Computed values

1. 10H-ZnS: DD-RSH-CAM with spin-orbit coupling calculated E_g^dir − E_g (DD-RSH-CAM) 0.00 eV
2. wurtzite ZnSe (space group P6_3mc): DD-RSH-CAM with spin-orbit coupling calculated E_g^dir − E_g (DD-RSH-CAM) 0.00 eV
3. Ga2BiS4 (space group P4/nnc): DD-RSH-CAM with spin-orbit coupling calculated E_g^dir − E_g (DD-RSH-CAM) 0.23 eV
4. β-MoSi2 (space group P6_222): DD-RSH-CAM with spin-orbit coupling calculated E_g^dir − E_g (DD-RSH-CAM) 0.52 eV
5. Ag2BeSnS4 (space group I-4): DD-RSH-CAM with spin-orbit coupling calculated E_g^dir − E_g (DD-RSH-CAM) 0.00 eV
6. Zn3MgO4 (space group Pm-3m): DD-RSH-CAM with spin-orbit coupling calculated E_g^dir − E_g (DD-RSH-CAM) 0.93 eV
7. TaCu3Se3S (space group R3m): DD-RSH-CAM with spin-orbit coupling calculated E_g^dir − E_g (DD-RSH-CAM) 0.66 eV
8. CdAlSbS (space group R3m): DD-RSH-CAM with spin-orbit coupling calculated E_g^dir − E_g (DD-RSH-CAM) 0.00 eV
9. Zn2GeS4 (space group I-4): DD-RSH-CAM with spin-orbit coupling calculated E_g^dir − E_g (DD-RSH-CAM) 0.00 eV
10. Sn2CdBeP4 (space group I-4): DD-RSH-CAM with spin-orbit coupling calculated E_g^dir − E_g (DD-RSH-CAM) 0.00 eV
11. Zn8Y2Ba2O13 (space group Cm): DD-RSH-CAM with spin-orbit coupling calculated E_g^dir − E_g (DD-RSH-CAM) 0.00 eV
12. GaScO3 (space group P6_3cm): DD-RSH-CAM with spin-orbit coupling calculated E_g^dir − E_g (DD-RSH-CAM) 0.15 eV
13. CuPt-ordered GaInP2 (space group R3m): DD-RSH-CAM with spin-orbit coupling calculated E_g^dir − E_g (DD-RSH-CAM) 0.00 eV
14. InCdPS (space group R3m): DD-RSH-CAM with spin-orbit coupling calculated E_g^dir − E_g (DD-RSH-CAM) 0.00 eV
15. ScY3O6 (space group Ia-3): DD-RSH-CAM with spin-orbit coupling calculated E_g^dir − E_g (DD-RSH-CAM) 0.00 eV
16. CuPt-ordered AlGaAs2: DD-RSH-CAM with spin-orbit coupling calculated E_g^dir − E_g (DD-RSH-CAM) 0.00 eV